Compound & Symmetry & Case & Theory & Remark & Result \\
\hline
additional Y atom dissolved in a-SiC:H (42% H) & - & charge +1, Fermi level at mid-gap, mean over cells' lowest sites & PBEsol on r2SCAN geometries & not checked against measurements; the glass is a bond-switching model & formation energy in the Y-rich limit (bulk Y reference) 0.48 eV; E$_{sol}$ (ref. free Y atom) -4.14 eV \\
cubic AlOs & Pm$\bar{3}$m & substitutional Mo impurity at the Al site, rich limits set by the pure elements or spontaneous vacancies, ignoring other compounds & PBEsol on r2SCAN geometries & not checked against measurements & dissolution energy of Mo from bulk Mo (Os-rich) -0.23 eV; dissolution energy of Mo from bulk Mo (Al-rich) 0.48 eV \\
cubic AlMo$_{3}$ & Pm$\bar{3}$n & B interstitial, most stable site, B next to 5 Mo and 2 Al, B taken from α-rhombohedral B & RPBE on rescaled r2SCAN geometries & not checked against measurements & heat of solution without zero-point correction 2.30 eV \\
Fe atom inserted into amorphous HfO$_{2}$ & - & charge +3, Fermi level at mid-gap, mean over cells' lowest sites & DD-PBE0 on r2SCAN geometries & not checked against measurements; a learned potential made the glass; the glass settled further in some cells & E$_{sol}$ (ref. free Fe atom) -3.31 eV \\
Co atom inserted into amorphous TiSi$_{2}$O$_{6}$ & - & charge +3, Fermi level at mid-gap, mean over cells' lowest sites & r2SCAN+rVV10 on r2SCAN geometries & not checked against measurements; a learned potential made the glass & formation energy in the Co-rich limit (bulk Co reference) 1.85 eV; E$_{sol}$ (ref. free Co atom) -3.04 eV \\
orthorhombic titanium monosilicide & Pnma & substitutional Mn impurity at the Ti site, rich limits set by the pure elements or spontaneous vacancies, ignoring other compounds & PBEsol on r2SCAN geometries & not checked against measurements & dissolution energy of Mn from bulk Mn (Ti-rich) 1.87 eV; dissolution energy of Mn from bulk Mn (Si-rich) 0.16 eV \\
an extra Ir atom in amorphous SnO2 & - & charge -1, Fermi level at mid-gap, mean over cells' lowest sites & DD-PBE0 on r2SCAN geometries & not checked against measurements; a learned potential made the glass; charge or spin leaves the guest in some cells; an electronic state is unsure & E$_{sol}$ (ref. free Ir atom) -3.96 eV \\
Mo3Si & Pm-3n & interstitial Sb & r2SCAN & not checked against measurements; it pushes an atom of Si off its site & Sb defect formation energy (reference: elemental bulk Sb) 7.83 eV \\